First-principles data

Q: What does r²SCAN give for an O atom (bonded to 1 In and 2 Ga; 2.93 Å from the defect) at an O vacancy with one H 3.4 Å away (charge +1; as H on metal; the missing O was bonded to 1 In and 3 Ga; the metals nearest to the vacant site are Ga at 1.8 Å, Ga at 2.0 Å, Ga at 2.2 Å, In at 2.7 Å and Ga at 3.3 Å) in amorphous In-Ga oxide (In:Ga = 1:2) (remark: such values missed their lab check; a learned potential made the glass)?
A: The quadrupole coupling C_Q of ¹⁷O is 4.44 MHz and the field-gradient asymmetry η is 0.29.

Q: What does a collision-limit estimate on PBE0-D3(BJ) give for the gas-phase reaction [Ca(NH2)2]2 → 2 Ca(NH2)2 (remark: not checked against measurements)?
A: The log10 of an upper bound on the high-pressure rate constant in s⁻¹ (200 °C) is -13.1, the log10 of an upper bound on the high-pressure rate constant in s⁻¹ (300 °C) is -7.5 and the log10 of an upper bound on the high-pressure rate constant in s⁻¹ (400 °C) is -3.6.

Task: estimate the r2SCAN+rVV10 result for the etch step (*O)SiF3 + HF(g) + H2O(g) → *OH + H2O(g) + SiF4(g) (HF breaking the last Si-O back bond, with H2O as the proton's relay; once the site has reacted with 2 HF) on (101) face of α-cristobalite SiO₂ carrying 4.9 NH₂ per nm² (supercell cross-section 1.63 nm²) (remark: this method missed its lab check on barriers; a higher saddle may lie on the way; a lower path may exist; a proton is already shared or passed in the adsorbed state; the saddle covers only a later part of the step; the surface is metastable, as it has a lower form).
Answer: activation barrier (from the adsorbed state) 0.70 eV

Q: What does optB86b-vdW on r2SCAN geometries give for Ge substituting for Hf (Ge_Hf) in cubic HfN [#225] (remark: not checked against measurements)?
A: The solution energy (against bulk Ge and bulk Hf) is 5.09 eV.

Task: estimate the HSE result for an N dangling bond (backed by two Si) with S in place of the N near the interface of Si3N4 on the polar faces of GaN (2.5 Å into the amorphous Si3N4 from interface 2, the N face, (000-1), of GaN against Si3N4) (remark: one site in one model; a metastable level; this method missed its lab check).
Answer: transition level above valence band of GaN (+2/+1) 1.46 eV and transition level above valence band of GaN (+1/0) 1.45 eV

Task: estimate the LDA result for anatase TiO2 with 1 C for Ti in 16 formula units (stress-free, space group P1, the ideal anatase cell's axes a ≤ b) (remark: not checked against measurements; includes local shifts around the defects).
Answer: mean polar displacement of Ti along a 0.008 Å, mean polar displacement of Ti along b 0.010 Å and mean polar displacement of Ti along c 0.014 Å

Task: estimate the HISS result for Ni substituting for Ti (Ni_Ti) in anatase (TiO₂) (net magnetization 1 μB (q = -1), 2 μB (q = -2)) (remark: a lower electronic state was found; such values missed their lab check).
Answer: vertical emission energy if radiative (electron capture at charge -1) 1.25 eV and vertical photoionization energy (electron release from charge -2) 4.00 eV

Q: What does r²SCAN give for the Mo-H pair (Mo on Ru's site and interstitial H) in Ru [P63/mmc] (96-site supercell) (remark: not checked against measurements)?
A: The binding energy (of the most stable configuration found, positive if they attract) is 0.046 eV.